ZnCoFe, (110) surface slab, about 10 Å thick, with Ir for the outermost Co by PBEsol -> work function 5.04 eV
Pb2Cs2STe2 (#12), neutral vacant Pb site (Va_Pb), 28-atom cell by HSE06 -> computed widest gap near the Fermi level 1.080 eV, computed gap between filled and empty levels 0.055 eV